Calculated properties

We ran HSE06 on r2SCAN+rVV10 geometries on a perovskite SrTiO₃/SrHfO₃ (001) superlattice (alternating 3 and 1 cation planes, zero stress) (remark: not checked against measurements) and found that its energy relative to 0.75 perovskite SrTiO3 + 0.25 perovskite SrHfO3 is 46.5 meV per formula unit.